First-principles data

Q: What does PBE+D3(BJ) give for a nanosheet of PtPBr in P3m1 (1 layer)?
A: The average distance from each atom to its closest neighbor is 2.484 Å, the height difference Δz between the highest and lowest atoms is 3.069 Å and the a-axis length is 3.484 Å.

Q: What does LDA give for SrSi(100) surface in Cmcm (9.4 Å film)?
A: The average distance from each atom to its closest neighbor is 2.783 Å, the film thickness measured between the outermost atomic centers is 7.297 Å and the shortest interatomic distance is 2.375 Å.

Task: estimate the PBEsol result for PtCrTe₂(11-20) surface in P-3m1 (6.2 Å film).
Answer: average distance from each atom to its closest neighbor 2.670 Å, film thickness measured between the outermost atomic centers 4.254 Å and shortest interatomic distance 2.650 Å

Q: What does PBE give for CuMn(11-20) surface in R-3m (5.1 Å film) (remark: not the ground state)?
A: The average distance from each atom to its closest neighbor is 2.515 Å, the film thickness measured between the outermost atomic centers is 4.197 Å and the shortest interatomic distance is 2.453 Å.

Q: What does PBEsol give for beta-Sn-type InSb(100) surface (14.5 Å film)?
A: The average distance from each atom to its closest neighbor is 2.982 Å, the film thickness measured between the outermost atomic centers is 12.04 Å and the shortest interatomic distance is 2.947 Å.

Task: estimate the PBEsol result for TaTiC₂(10-10) surface in R-3m (5.4 Å film).
Answer: average distance from each atom to its closest neighbor 2.013 Å, film thickness measured between the outermost atomic centers 4.210 Å and shortest interatomic distance 2.001 Å

Q: What does PBEsol give for Ti₄HfN₅(001) surface in Immm (7.6 Å film)?
A: The average distance from each atom to its closest neighbor is 2.016 Å, the film thickness measured between the outermost atomic centers is 6.007 Å and the shortest interatomic distance is 1.976 Å.

Task: estimate the r²SCAN+D3(BJ) result for a nanosheet of CdCl₂ in R-3m (2 layers).
Answer: average distance from each atom to its closest neighbor 2.643 Å, height difference Δz between the highest and lowest atoms 8.793 Å and avg. interlayer spacing 5.894 Å

Task: estimate the r2SCAN result for rocksalt TiC(001) surface in Fm-3m (8.6 Å film).
Answer: average distance from each atom to its closest neighbor 2.124 Å, film thickness measured between the outermost atomic centers 6.553 Å and shortest interatomic distance 2.086 Å

Task: estimate the PBE result for epsilon-FeSi(001) surface (11.2 Å film) (remark: doubtful).
Answer: average distance from each atom to its closest neighbor 2.300 Å, film thickness measured between the outermost atomic centers 9.667 Å and shortest interatomic distance 2.280 Å

Task: estimate the PBEsol result for the (010) surface of Ti2PtNiSi2 in P21/m (7.4 Å film).
Answer: average distance from each atom to its closest neighbor 2.378 Å, film thickness measured between the outermost atomic centers 5.928 Å and shortest interatomic distance 2.184 Å

Task: estimate the PBEsol result for Zn₂STe(11-20) surface in P3m1 (6.1 Å film).
Answer: average distance from each atom to its closest neighbor 2.349 Å, film thickness measured between the outermost atomic centers 4.678 Å and shortest interatomic distance 2.244 Å

Task: estimate the PBE result for rocksalt NbC(001) surface (11.2 Å film).
Answer: average distance from each atom to its closest neighbor 2.182 Å, film thickness measured between the outermost atomic centers 9.051 Å and shortest interatomic distance 2.098 Å

Q: What does PBEsol give for RhIr₃(100) surface in I4/mmm (3.8 Å film)?
A: The average distance from each atom to its closest neighbor is 2.572 Å, the film thickness measured between the outermost atomic centers is 2.034 Å and the shortest interatomic distance is 2.567 Å.

Task: estimate the PBEsol result for the (001) face of lautite (CuAsS) (5.4 Å film).
Answer: average distance from each atom to its closest neighbor 2.154 Å, film thickness measured between the outermost atomic centers 4.083 Å and shortest interatomic distance 2.106 Å

Task: estimate the PBEsol result for the (10-10) surface of BaTl2 in P63/mmc (13.6 Å film).
Answer: average distance from each atom to its closest neighbor 3.268 Å, film thickness measured between the outermost atomic centers 12.39 Å and shortest interatomic distance 3.115 Å